DFT results

DFT (PBE) run on monoclinic NbO8W3 (P2/m) finished: mean distance from the W site to its 6 nearest neighbours = 2.033 Å